We ran r²SCAN on a (4 0 -1) slab of GaCo₂Fe₈ (space group C2/m) and found that its E_surf is 2.46 J/m^2.
When Ir₄SrSi₃ (space group P4/mmm) is calculated with r²SCAN, the magnetic moment per atom is 0.00 μB/atom.
We ran G₀W₀@HSE06 on InBiSe₃ (space group P2₁/m) and found that its lowest direct HSE06+G0W0 bandgap is 1.78 eV and its minimum direct gap minus fundamental gap (G0W0 on HSE06) is 0.28 eV.
We ran r²SCAN on SrRhGe2 (space group Cmcm) and found that its shear modulus G is 23 GPa and its Young's modulus E is 63 GPa.